r2SCAN-D4/SMD//B3LYP-D4 run on aqueous reaction Si(OH)3-NHSiH3 + F⁻ + NH4⁺ (Si–N cleavage, silicon nitride cluster model), 3 further explicit waters, etchant at 1 mol/L, its parts already together, associative path (remark: this method missed its lab check; in ωB97M-V/SMD it lies below a neighboring minimum, so is no barrier from that side) finished: Gibbs energy ΔG at 25 °C of transition state 3 (silicon–nitrogen bond cleavage accompanied by hydrogen transfer) referenced to infinitely separated reactants = 9.5 kJ/mol
r2SCAN-D4/SMD//B3LYP-D4 run on the aqueous cleavage of the Si-O bond of SiF3-OB(OH)2 (a cluster model of borosilicate glass) by acid hydrolysis with H3O⁺, 3 further explicit waters, etchant at 1 mol/L, associative path (remark: this method missed its lab check; in ωB97M-V/SMD it lies below a neighboring minimum, so is no barrier from that side; probably too high, as the hydronium must stay beside the bond) finished: Gibbs free energy of TS3 (H transfer) relative to the separated reactants at 25 °C = 44.0 kJ/mol